Simulation summary

compound  symmetry  system  method  surface energy σ [J/m²]
CdZn<sub>4</sub>STe<sub>4</sub>  Imm2  (100) surface plane, 8.7 Å slab  PET-MAD-S 1.6 (machine-learned potential)  0.35